Simulation summary

[PBEsol] GeSSe in Pc, #7: formation energy = -0.28 eV/atom
[PBE] BaO6PbTi2 in P4/mmm, #123: density = 6.951 g/cm³, mean distance to the nearest neighbour = 2.157 Å, lattice constant a = 4.004 Å, lattice constant c = 7.992 Å, mean distance from the Ba site to its 12 nearest neighbours = 2.845 Å